Calculated properties

At the optB88-vdW//rev-vdW-DF2 level, cyclo[CH(SiI3)CHCHCHCH] adsorbed on Ni/Si-terminated NiSi(010) (axes b < a < c) (remark: the same calculation in rev-vdW-DF2 missed its lab check on binding energies) shows a harmonic-oscillator adsorption free energy at 10 Pa, 200 °C of -0.90 eV, a harmonic-oscillator adsorption free energy at 10 Pa, 300 °C of -0.56 eV and a harmonic-oscillator adsorption free energy at 10 Pa, 400 °C of -0.23 eV.
According to PBEsol on r2SCAN geometries, Si migration by the vacancy mechanism in Mo2N (I41/amd) (on Mo's site, paired with a vacancy of Mo) (remark: not checked against measurements; the host's order may not be its lowest; the perfect host can distort, which makes this less sure; may not be converged with the cell's size) has a solute–vacancy binding energy (positive = attractive) of 0.03 eV.
According to B2GP-PLYP-D3(BJ)//ωB97X-D3(BJ), the gas-phase ion-pair dissociation e⁻ + GaH3(AsH3) → GaH2(AsH3)⁺ + H⁻ + e⁻ (remark: not checked against measurements) has a minimum energy thermochemically required for the reaction at 0 K of 8.75 eV.
At the harmonic transition-state theory on RPBE//rev-vdW-DF2 level, the elementary step SiCl3N(C(CH3)(NCH3))(CH3)* → SiCl3* + Me-amd* over Si-terminated IrSi(011) in the b < a < c setting (Me-amd: N,N'-dimethylacetamidinate) (remark: only an estimate, as no saddle converged) shows a 300 °C reverse rate constant per site at unit coverages, log10(k/s⁻¹) of -9.1 and a log10 of the reaction probability per gas-surface collision at 300 °C of -16.9.
At the PBEsol (partly with r2SCAN force constants) + T-matrix and Boltzmann transport level, a substitutional carbon impurity at the oxygen site (C_O) in α-Al2O3 (R-3c) (q = -2, defect density 1×10²⁰ cm⁻³, without phonon-carrier scattering) (remark: the same calculation in r2SCAN missed its lab check on dopants that give free carriers; the defect's scattering is probably a little low; the change in the bonds probably reaches beyond the atoms calculated) shows a mean phonon-defect scattering rate τ⁻¹ at a frequency of 2 THz of 0.46 ns⁻¹, a mean phonon-defect scattering rate τ⁻¹ at a frequency of 3 THz of 2.4 ns⁻¹, a mean phonon-defect scattering rate τ⁻¹ at a frequency of 4 THz of 8.3 ns⁻¹, a mean phonon-defect scattering rate τ⁻¹ at a frequency of 6 THz of 120 ns⁻¹, a mean phonon-defect scattering rate τ⁻¹ at a frequency of 8 THz of 140 ns⁻¹ and a mean phonon-defect scattering rate τ⁻¹ at a frequency of 12 THz of 170 ns⁻¹.
According to PBEsol, polar orthorhombic (Pca21) ZrO2 with Lu on 6.25% of the cation sites and compensating vacancies on 1.56% of the O sites (stress-free, one quasi-random Zr30Lu2O63 cell, uniform polarization reversal with oxygen crossing the cation planes, through Pbcm) (remark: not checked against measurements) has a polarization reversal barrier of 139.7 meV per formula unit, an energy of the polarization-reversed state with respect to the starting state, for a fixed dopant arrangement of 2.0 meV per formula unit and a switched charge density along c divided by two (Ps) of 66.2 μC/cm2.
At the a collision-limit estimate on r2SCAN-D4//PBE0-D3(BJ) level, the gas-phase reaction Si(NMe2)3(dmae) → Si(NMe2)3 + dmae (dmae: 2-dimethylaminoethoxo) (remark: not checked against measurements) shows a log10 of the upper limit to the high-pressure-limit rate constant (s⁻¹) at 200 °C of -27.1, a log10 of the upper limit to the high-pressure-limit rate constant (s⁻¹) at 300 °C of -18.5 and a log10 of the upper limit to the high-pressure-limit rate constant (s⁻¹) at 400 °C of -12.5.
At the scalar-relativistic Hartree-Fock level, an isolated system of one neutral argon atom and one neutral selenium atom (lowest-energy electronic solution found, classical scattering integral over the repulsive part of the pair potential, energy as ECM) (remark: not checked against measurements) shows a transport cross-section σtr at E = 100 eV of 3.99 Å², a transport cross-section σtr at E = 300 eV of 2.33 Å², a transport cross-section σtr at E = 1000 eV of 1.12 Å² and a transport cross-section σtr at E = 3000 eV of 0.540 Å².
According to r2SCAN+rVV10, one H2 molecule in densified amorphous SiO2 (remark: not checked against measurements; the glass is a bond-switching model) has an energy barrier for permeation from the gas phase to the highest saddle point on the most favourable path through the glass, median across 5 simulation cells of 0.69 eV, a permeation activation energy EP including zero-point energy (highest point of the easiest path across the glass, gas-phase reference, 5-cell median) of 0.84 eV, a median migration energy Em of 5 model cells (deepest site to the peak of the lowest-barrier path across the glass) of 0.79 eV and a diffusion barrier including zero-point energy, from the lowest-energy site to the top of the easiest path through the glass (median over 5 cells) of 0.86 eV.
At the B2GP-PLYP-D3(BJ)//ωB97X-D3(BJ) level, the gas-phase electron-impact dissociative ionization e + GeFI2 → GeI2⁺ + F + 2e (remark: not checked against measurements) shows a minimum energy thermochemically required for the reaction at 0 K of 12.29 eV.
At the HSE06 level, S on Si's site in beta-MoSi2 (P6222) (remark: this charge state isn't settled) shows a dNN(S–Si) at q = -4 of 2.15 Å and an off-centre displacement of the S atom at charge -4 of 0.71 Å.
According to r2SCAN+rVV10//PBE0-D3(BJ), the gas-phase reaction SiH3N(C(CH3)(NCH(CH3)2))(CH(CH3)2) → HiPr-amd + SiH2 (HiPr-amd: N,N'-diisopropylacetamidine) (remark: the same calculation in ωB97M-V missed its lab check on main-group barriers; the saddle lies below the separated products) has a transition-state enthalpy relative to reactants at 298 K, one step of 124.5 kJ mol⁻¹.
At the B2GP-PLYP-D3(BJ)//ωB97X-D3(BJ) level, the gas-phase dissociative ionization e⁻ + WCl5(NHMe) → WCl5 + NHMe⁺ (rearranged) + 2 e⁻ (remark: not checked against measurements) shows a minimum energy thermochemically required for the reaction at 0 K of 8.48 eV.
At the HSE06 on r2SCAN geometries level, a Ga atom (bonded to 4 O at 1.78 to 1.91 Å) in amorphous InGaZnO4 of low density (4.75 g/cm³) (defect-free, quenched sample 7) (remark: such values missed their lab check; a learned potential made the glass; the sign means little, as η is near 1) shows a ⁷¹Ga quadrupole coupling C_Q (eQV_zz/h) of 21.0 MHz.
According to r2SCAN, an ordered alloy with Ga substituting for 1 of 4 Al atoms in aluminum nitride AlN (P63mc) (wurtzite-type, uncharged Al3GaN4 cell in space group P3m1 with full (0001) monolayers of Ga, [0001] tensile loading with all other stresses relaxed to zero) (remark: on a coarse k-mesh that may miss the band edges) has a HOMO–LUMO gap at the maximum r2SCAN stress (zero if the dopant introduces carriers) of 2.04 eV.
At the r2SCAN on r2SCAN+rVV10 geometries level, the reaction Zr-O + NH3 → Zr-NH2 + H-O of one molecule with one Zr-O bond in amorphous phase of ZrO2 (at one 2.18 Å bond picked for a low product, with the attacked Zr bonded to 6 O, and the leaving O to 4 Zr at angles of 100°, 103° and 106° to the bond) (remark: the same calculation in r2SCAN+rVV10 missed its lab check on reaction energies; a learned potential made the glass; other bonds change too; the search is unsure in glasses with a metal; the attacked bond doesn't fully break) shows a ΔEr with respect to the isolated gas molecule and the empty glass host (exothermic if < 0) of 0.17 eV.
At the LDA level, polar orthorhombic (Pca21) Hf0.5Zr0.5O2 with Zn on 3.12% of the cation sites and compensating vacancies on 1.56% of the O sites ((001) film at +2% biaxial strain, one quasi-random Zr16Hf15ZnO63 cell) (remark: not checked against measurements) shows an average clamped static dielectric constant of 24.8, a clamped out-of-plane dielectric constant of the film (static) of 25.3, an average high-frequency dielectric constant ε∞ of 5.28, a low-frequency dielectric constant along [100], the long axis, at constant strain of 21.3, a strain-clamped static dielectric constant εbb of 27.7 and an εc at fixed strain (static, polar axis) of 25.3.
At the r2SCAN with semicore states level, an O atom (bonded to 1 In, 2 Ga and 1 Zn at 1.96 to 2.40 Å) in a-In–Ga–Zn–O with cation ratio In:Ga:Zn = 4:2:3 (defect-free, melt-quenched sample 5) (remark: such values missed their lab check; a learned potential made the glass) shows a ¹⁷O quadrupole coupling constant (C_Q) of -2.17 MHz.
At the DD-PBE0 level, O interstitial in amorphous In-Zn-O (In:Zn = 1:1) (peroxide site, bond lengths at q = 0: O–In 2.16 and 2.16 Å on one end, O–Zn 2.01 Å and O–In 2.23 Å on the other) (remark: a learned potential made the glass; not checked against measurements, and a related check on crystals missed; one site in one model) shows a charge-state transition level (2-/0) under the CBM of 0.79 eV and a charge-state transition level (2-/0) referenced to the VBM of 1.97 eV.
At the DD-r2SCAN level, the complex formed by a substitutional magnesium impurity at the hafnium site and a copper interstitial defect (Mg_Hf–Cu_i) in monoclinic HfO2 (P21/c) (ground-state configuration in each charge state) (remark: the supercell may bias an open shell's anisotropy; not checked against measurements) shows an algebraically smallest eigenvalue of Pij, the elastic dipole tensor, in the 0 charge state (positive if the crystal expands) of -0.1 eV, an intermediate eigenvalue of the elastic dipole tensor in charge state 0 (positive for lattice expansion) of 4.2 eV and a highest principal component of the elastic dipole tensor, P_max (charge state 0, positive for expansion of the host) of 10.1 eV.
At the PBE0-D3(BJ)//ωB97X-D3(BJ) level, the gas-phase electron-impact dissociative ionization e + MnO2 → MnO⁺ + O + 2e (remark: not checked against measurements) shows a minimum energy thermochemically required for the reaction at 0 K of 12.48 eV.
According to PBE0-D3(BJ), the gas-phase reaction Mo(OH)6 → Mo(OH)5 + OH (remark: not checked against measurements) has a bond dissociation enthalpy at 298 K of 205.5 kJ mol⁻¹ and a reaction entropy at 298 K and 1 bar of 185 J/(mol K).
According to r2SCAN, a Ga atom (neighbours O at 1.85, 1.91, 1.92 and 2.03 Å; H at 1.87 Å; nearest metal Ga at 2.86 Å; 1.87 Å from the defect) at an O vacancy holding two H (charge +1; as H2; the missing O was bonded to 1 In and 2 Ga; nearest metals Ga at 2.1 Å, In at 2.5 Å, Ga at 2.6 Å, Ga at 2.9 Å and Ga at 3.4 Å) in a-In–Ga–Zn–O with cation ratio In:Ga:Zn = 1:4:1 (remark: not checked against measurements; a learned potential made the glass; this method's Ga and In couplings were 30 to 70% too small in two measured radicals; the isotropic part lacks core polarization; this form is never the stable one in HSE06) has a ⁶⁹Ga isotropic hyperfine coupling constant of 601 MHz, a principal value of A(⁶⁹Ga) with the smallest magnitude of 559 MHz, a ⁶⁹Ga HFC tensor principal value of intermediate magnitude of 563 MHz and a largest-magnitude principal value of the ⁶⁹Ga hyperfine tensor of 681 MHz.
At the r2SCAN level, O vacancy in amorphous Ga–Zn–O with a cation ratio Ga:Zn of 1:5 (model 6 (150 atoms/cell)) (remark: a learned potential made the glass; not checked against measurements) shows a site-averaged energy over all O sites above the lowest-energy form found, q = +2, locally relaxed of 1.33 eV and a spread (standard deviation) of the site energies over all O sites in charge state +2, each locally relaxed of 0.62 eV.
At the CCSD(T)//PBE0-D3(BJ) level, the gas-phase reaction TiCl3(NMe2) → TiCl2(NMe2) + Cl shows a bond dissociation enthalpy at 298 K of 405.9 kJ mol⁻¹.
At the r2SCAN+rVV10 level, Sn(NMe2)4 adsorbed on bare cubic TaN(100), distorted (coverage 0.65 per nm², intact) (remark: the thin slab distorts; the surface is metastable, as it has a lower form; at best metastable, as a reacted form is lower in r2SCAN+rVV10) shows a shortest N(adsorbate)-Ta(surface) bond length of 2.30 Å, a shortest Sn(adsorbate)-N(surface) bond length of 2.27 Å, a shortest H(adsorbate)-Ta(surface) bond length of 2.25 Å, a largest change in tin-nitrogen bond length on adsorption of 0.178 Å, a largest change in carbon-hydrogen bond length on adsorption of 0.042 Å and a largest change in carbon-nitrogen bond length on adsorption of 0.026 Å.
At the DD-RSH-CAM level, O on N's site in YAl3N4 (Cm) (an ordered alloy, on the 2a site with 2 Al + 2 Y neighbours at a mean 1.99 Å) shows a dNN(O–Al) at q = +1 of 1.86 Å, an off-centre displacement of the O atom at charge +1 of 0.10 Å, a dNN(O–Al) at q = -1 of 1.72 Å and an off-centre displacement of the O atom at charge -1 of 1.47 Å.
At the PBE0-D3(BJ) level, gaseous TaCl3(NMe2)2 shows a min. d(Ta-Cl) (central atom–ligand) of 2.317 Å, a longest tantalum-chlorine distance from centre to ligand of 2.379 Å, a R(Ta-N), central atom-ligand of 1.929 Å, an intrinsic atomic orbital charge on the central Ta of 1.40 e and a q_Bader(Ta), central atom of 2.62 e.
At the r2SCAN + Landauer transport level, the Co-decorated (10-11)[1-210] symmetric tilt grain boundary in hcp Ru (taking the place of ruthenium atoms, 2.53 solute atoms per square nanometre) (remark: this method missed its lab check on pure metals' clean boundaries; what a magnetic solute adds depends strongly on the functional; the functionals differ on the solute's moment; may not be converged) shows an excess specific resistance relative to the clean boundary of 0.058 fΩ m², an area-specific resistance of 0.343 fΩ m², an average electron reflection coefficient of 35.8 % and a ballistic Landauer conductance per unit area of 1.043 ×10¹⁵ S/m².
According to r2SCAN on r2SCAN+rVV10 geometries, a C atom (bonded to 3 H and N; one of 4 alike) of intact adsorbed SiH2(NMe2)2 on clean (110) surface of NiAl (coverage 1.08 × 10¹⁴ cm⁻²) has a ground-state Bader charge of C of 0.34 e and a range of initial-state C 1s core-level shifts among like atoms (max − min) of 0.18 eV.
At the CCSD(T)//ωB97X-D3(BJ) level, the gas-phase electron-impact dissociative ionization e + GeH3(NH2) → GeH2(NH2)⁺ + H + 2e (remark: not checked against measurements) shows a minimum energy thermochemically required for the reaction at 0 K of 10.28 eV.
At the transition-state theory on optB88-vdW//r2SCAN+rVV10 level, the reaction N-H* + Hf(NMe2)4 → N-Hf(NMe2)3* + HNMe2 (Hf(NMe2)4 = tetrakis(dimethylamido)hafnium) at a full inhibitor layer of butyltrihydroxysilane (bound by Si(nBu)(OH)3 + NH2* → SiC4H11O3* + NH3; 3.4 per nm²) on a-Si3N4 with an areal density of 4.3 per nm² for NH2 and 4.3 per nm² for NH (1.16 nm² supercell, gas pressure 10 Pa) (remark: not checked against measurements; from a constrained structure, not a true saddle; its edge-sharing tetrahedra may be unusually reactive; one patch of a glass that a learned potential made; the final products' energy is unknown; the slab has a lower form; with estimated vibrations) shows a log10 of the net rate per site in s⁻¹ at 150 °C, ignoring competing reactions of -79.2, a log10 of the net rate per site in s⁻¹ at 250 °C, ignoring competing reactions of -65.3 and a log10 of the net rate per site in s⁻¹ at 350 °C, ignoring competing reactions of -55.9.